When GaInAs₂ [R3̄m, #166] is calculated with revPBE, the near-Fermi-level density of states (DOS, window half-width ≈ 0.2 eV) is 0.564 states/eV per atom and the mean Fermi velocity ⟨v_F⟩ is 7.682 10⁵ m/s.